Calculated properties

At the DFT (r2SCAN) level, the (001) surface of TmMg7 (Cmcm) (remark: on (001), next to Mg and Tm) shows a r²SCAN co-adsorption energy of adjacent H2 fragments of -1.17 eV.